BiAl3Te3 (space group Cmc21, orthorhombic) by r2SCAN+rVV10 → formation energy -0.36 eV/atom